formula	space group	system	method	remark	result
SrBaGeSe₄	P2₁/m	As_Se (site 2 of 3), 1 in every 16 substituted	LDA	doubtful: the moment doesn't fit the electron count, so bands are partly filled on this k-mesh	total spin magnetic moment of the cell 0.845 μB; maximum site-projected spin moment 0.202 μB
LiFeTi2O6	R3	Cd substituting for Li, 1 in 4	SOGGA	not the ground state	total spin magnetic moment of the cell 19 μB; maximum site-projected spin moment 3.885 μB
Cs2LiCoC6N6	Fm-3m	neutral C vacancy, 32-atom cell	TM	-	total spin magnetic moment of the cell 2.001 μB; maximum site-projected spin moment 1.147 μB
MgVO3	Cmcm	Ga substituting for Mg, 1 in 6	mBEEF	-	total spin magnetic moment of the cell 7 μB; maximum site-projected spin moment 1.808 μB
ZrTl₂Br₆	R-3	Cd_Tl, 1 in every 8 substituted	rVV10	-	total spin magnetic moment of the cell 1 μB; maximum site-projected spin moment 0.354 μB
MgTlF3	Pm-3m	neutral Tl interstitial, 40-atom cell	r²SCAN	doubtful	total spin magnetic moment of the cell 0.333 μB; maximum site-projected spin moment 0.057 μB
GaAl7Sb8	P3m1	Ti substituting for Al (site 3 of 7), 1 in 21	BEEF-vdW	-	total spin magnetic moment of the cell 0.986 μB; maximum site-projected spin moment 0.858 μB
Al₂InSc₂N₅	I4mm	Zr_Sc (site 2 of 2), 1 in every 10 substituted	HLE17	doubtful	total spin magnetic moment of the cell 0.333 μB; maximum site-projected spin moment 0.063 μB
nickel fluoride	Cmmm	Fe_Ni, 1 in every 8 substituted	PBEsol+U	-	total spin magnetic moment of the cell 2 μB; maximum site-projected spin moment 3.687 μB
CN	Pnnm	As_C, 1 in every 16 substituted	optB88-vdW	-	total spin magnetic moment of the cell 0.999 μB; maximum site-projected spin moment 0.195 μB
Mn4C	Pm-3m	neutral Mn vacancy (12-fold site), 40-atom cell	PBEsol	doubtful: a reported test of magnetic order or of stability may not show what is said of it	total spin magnetic moment of the cell 6.525 μB; maximum site-projected spin moment 3.155 μB
cubic gallium nitride	-	Cr_Ga, doped with 3.7% chromium	r²SCAN	-	total spin magnetic moment of the cell 2.963 μB; maximum site-projected spin moment 2.440 μB
palmierite-type strontium orthovanadate	-	Na_Sr (10-fold site), 1 in every 6 substituted	HSE06	doubtful	total spin magnetic moment of the cell 0.500 μB; maximum site-projected spin moment 0.210 μB
MoW₃S₆Se₂	P-6m2	W_Se×, 36-atom simulation cell	r²SCAN+rVV10	doubtful: the moment doesn't fit the electron count, so bands are partly filled on this k-mesh	total spin magnetic moment of the cell 1.84 μB; maximum site-projected spin moment 1.273 μB
TaLaBa₂O₆	R-3	Cs_Ba, doped with 7.14% cesium	PBEsol	doubtful: the moment doesn't fit the electron count, so bands are partly filled on this k-mesh	total spin magnetic moment of the cell 0.694 μB; maximum site-projected spin moment 0.027 μB
Cs2TlAs	P21/m	Hg substituting for Tl, 25% Hg	AM05	doubtful	total spin magnetic moment of the cell 0.000 μB; maximum site-projected spin moment 0.000 μB
D022 titanium trialuminide	I4/mmm	Mn_Ti, 1 in every 9 substituted	MS1	doubtful	total spin magnetic moment of the cell 2.613 μB
In5Al3As8	Pm	neutral As vacancy (site 8 of 8), 32-atom cell	LDA	doubtful	total spin magnetic moment of the cell 0.082 μB; maximum site-projected spin moment 0.019 μB
manganese selenide	I-4m2	Fe_Mn, 1 in every 16 substituted	PBEsol	-	total spin magnetic moment of the cell 1 μB; maximum site-projected spin moment 4.009 μB
cubic rubidium hexafluorotitanate	-	Tiᵢ×, 36-atom simulation cell	r²SCAN+D3(BJ)-ATM	-	total spin magnetic moment of the cell 4 μB
monoclinic InVO4	C2/m	Zr substituting for In (site 2 of 2), 1 in 4	optB88-vdW	-	total spin magnetic moment of the cell 1 μB; maximum site-projected spin moment 0.348 μB
Cd5ZnTe6	R3	Sb substituting for Te (site 3 of 4), 1 in 12	B3LYP	doubtful	total spin magnetic moment of the cell 0.000 μB; maximum site-projected spin moment 0.000 μB
Ca₂H₃Br	P-3m1	Caᵢ×, 54-atom simulation cell	PBEsol+D3(BJ)	-	total spin magnetic moment of the cell 2 μB; maximum site-projected spin moment 0.295 μB
strontium orthostannate	Cmce	P_O (4-fold site), 1 in every 16 substituted	r²SCAN	-	total spin magnetic moment of the cell 1 μB; maximum site-projected spin moment 0.397 μB